rock-salt potassium chloride [Fm-3m]; G0W0+BSE; exciton binding energy (lowest direct state): 1.113 eV; energy of the first bright exciton: 7.299 eV; index of refraction at 589 nm (excitons included): 1.583; vs experiment: exciton binding energy 0.9 eV, refractive index 1.49 (at 1064 nm)
In2SeSH2 [Pm], superlattice with 2/2 periodicity; M05; calculated bandgap energy: 3.25 eV
MoPt2-type VNi2; LDA; density of states N(E) averaged over approximately E_F ± 0.4 eV: 0.872 states/eV per atom
Sc3BiS2 [Immm]; MGGAC; density of states N(E) averaged over approximately E_F ± 0.4 eV: 0.506 states/eV per atom
MgYCuAsP [P3m1], superlattice with 1/1 periodicity; MS-B86bl; volume per atom: 19.9 Å³ per atom
HfInN2 [P4/nmm], superlattice with 2/2 periodicity; r2SCAN; crystallographic density D_x: 10.96 g cm⁻³; average nearest-neighbour interatomic distance: 2.270 Å; a: 3.206 Å; unit cell dimension c: 9.477 Å; mean separation ⟨d⟩ between hafnium and its 6 closest neighbors: 2.303 Å; mean separation ⟨d⟩ between indium and its 6 closest neighbors: 2.303 Å
BaLiCuO2 [P-4m2], superlattice with 2/2 periodicity; MACE-MPA-0 (machine-learned potential); formation energy: -1.72 eV/atom
Zr2Co2Pd [Immm]; PBEsol; formation energy: -0.43 eV/atom
AlB2-type chromium diboride [P6/mmm]; r2SCAN; magnetization M: 0.67 Bohr magnetons per atom
Zr6Al2BC [Fm-3m], superlattice with 1/1 periodicity; OFR2 (remark: doubtful: the average over energy may be far from the value at the Fermi level itself, and can even change the other way); density of states N(E) averaged over approximately E_F ± 0.4 eV: 0.478 states/eV per atom
VPdPt4 [C2/m]; r2SCAN+SOC; density of states N(E) averaged over approximately E_F ± 0.4 eV: 1.024 states/eV per atom
InSn [P4/mmm], superlattice with 3/3 periodicity; PBEsol; density of states N(E) averaged over approximately E_F ± 0.4 eV: 0.481 states/eV per atom
LaGaTeSe [Pm], superlattice with 4/4 periodicity; HSE06; optical transition energy (median): 3.997 eV
HfLi2Au2Hg [Cm]; r2SCAN; formation energy: -0.34 eV/atom
Ge3SSeTe [Imm2]; M06-SX; calculated bandgap energy: 0.40 eV
ordered AgIn0.5Ga0.5O2 [P2/m], superlattice with 1/1 periodicity; HSE06; m_h* (harmonic average over directions): 0.714 mₑ
SrH2S2, 2D sheet, two monolayers stacked with a 180° twist, hydrogen above hydrogen; HSE06+D3; calculated smallest valence-to-conduction band gap at the same k-point: 4.790 eV; binding energy per unit area between the two layers: 0.051 J/m²
titanium monoselenide [P-6m2]; r2SCAN; density of states N(E) averaged over approximately E_F ± 0.4 eV: 0.328 states/eV per atom
ordered CuAl0.5Ga0.5S2 [P2221], superlattice with 2/2 periodicity; BEEF-vdW; optical transition energy (median): 5.484 eV
ordered CsSn0.5Ge0.5I3 [Fm-3m], superlattice with 1/1 periodicity; LAK (remark: doubtful: the gap is so narrow that the bands may be inverted); m_h* (harmonic average over directions): 0.024 mₑ
Ta3Ti3WIr5 [Cmm2], superlattice with 1/1 periodicity; HSE06; formation energy: -0.74 eV/atom
PtAlIn [P4/nmm], superlattice with 1/1 periodicity; PBEsol; density of states N(E) averaged over approximately E_F ± 0.4 eV: 0.381 states/eV per atom; Hill-averaged shear modulus G_H: 34.37 GPa; modulus of elasticity (Hill average): 94.24 GPa; ν_VRH: 0.371; longitudinal wave velocity of the polycrystalline aggregate: 4.161 km/s; v_t (polycrystal): 1.883 km/s
Ti2CuAl2 [I4mm]; PBEsol; formation energy: -0.36 eV/atom
Nb2V2PdIn [Cmmm], superlattice with 1/1 periodicity; r2SCAN; crystallographic density D_x: 8.586 g cm⁻³; average nearest-neighbour interatomic distance: 2.697 Å; a: 3.418 Å; unit cell dimension b: 13.80 Å; unit cell dimension c: 4.173 Å; mean separation ⟨d⟩ between niobium and its 14 closest neighbors: 2.950 Å
ScNi4Zn [F-43m]; HSE06; density of states N(E) averaged over approximately E_F ± 0.4 eV: 0.367 states/eV per atom
MgTiO3 [Cmcm]; HSE06; crystallographic density D_x: 4.162 g cm⁻³; average nearest-neighbour interatomic distance: 1.967 Å; a: 2.859 Å; unit cell dimension b: 9.360 Å; unit cell dimension c: 7.166 Å; mean separation ⟨d⟩ between titanium and its 6 closest neighbors: 1.955 Å; vs experiment: MgTiO3 (R-3): density 3.85 g/cm³
chromium sulfide chloride, 2D sheet, bilayer, parallel stacking, Cl over Cr; HISS (remark: doubtful); electron affinity: 5.71 eV
Ba2OTe [P4/nmm]; r2SCAN; calculated bandgap energy: 2.19 eV; vs experiment: optical gap 3.0 eV (approximate value)
ZrSnSSe3 [Cm]; r2SCAN+D3(BJ); mean separation ⟨d⟩ between tin and its 6 closest neighbors: 2.673 Å
Co2AgAl [P4/mmm]; PBEsol; a: 3.713 Å; unit cell dimension c: 3.637 Å; crystallographic density D_x: 8.368 g cm⁻³; average nearest-neighbour interatomic distance: 2.599 Å; mean separation ⟨d⟩ between aluminum and its 12 closest neighbors: 2.608 Å
ordered NbMo2.5W2.5 [P2/m], superlattice with 1/1 periodicity; PET-OMat-S (machine-learned potential); formation energy: -0.05 eV/atom
La2Y2PTeSe2 [P2/m], superlattice with 2/2 periodicity; MACE-MPA-0 (machine-learned potential); formation energy: -1.74 eV/atom